Calculated properties

| Compound | Space group | System | Method | Remark | Result |
|---|---|---|---|---|---|
| LiC | P-6m2, no. 187 | - | WC | - | D(E) averaged from about 0.2 eV below to about 0.2 eV above EF 0.333 states/eV per atom |
| ScBiSb2Se2Te4 | - | sheet, +3% uniaxial strain along a shortest lattice vector | LDA | - | calculated smallest direct gap 0.969 eV |
| YTaO4 | P-4m2, no. 115 | - | MACE-MPA-0+D3(BJ) (machine-learned potential) | - | lowest zone-center optical phonon frequency (negative if imaginary) -124.7 cm⁻¹ |
| Pb2ZrTiO6 | P4/mmm, no. 123 | - | rSCAN | - | reciprocal of the direction-averaged inverse hole effective mass 0.465 m_0 |
| MoVP2F2 | P-6m2 | - | LAK | doubtful: it includes the strain energy of another functional's geometry | enthalpy of formation -0.77 eV per atom |
| CdZnO2 | Cm, no. 8 | -3% (001) biaxial strain | PBEsol | doubtful: the gap is so narrow that the bands may be crossed or inverted | calculated energy band gap 0.04 eV |
| Mg4ZrN4 | P-43m, no. 215 | - | PBE | - | volume 13.4 Å^3/atom |
| ScPb2SbS6 | Fm-3m, no. 225 | - | PET-OMAD-S (machine-learned potential) | without LO-TO splitting | highest optical phonon frequency at Γ 421 cm⁻¹ |
| L21 Ni2ZnGe | - | - | PBEsol | - | enthalpy of formation -0.29 eV per atom |
| Mn2CoNiGe2 | P-6m2, no. 187 | - | r2SCAN | - | D(E) averaged from about 0.2 eV below to about 0.2 eV above EF 0.523 states/eV per atom; near-EF spin polarization -30.53 %; largest atomic spin magnetic moment 3.440 μ_B |
| ZnGeSn2N4 | I-4, no. 82 | - | TPSS | - | D(E) averaged from about 0.2 eV below to about 0.2 eV above EF 0.153 states/eV per atom |
| KBiF4 | R-3m, no. 166 | - | LDA | without LO-TO splitting | highest optical phonon frequency at Γ 436 cm⁻¹ |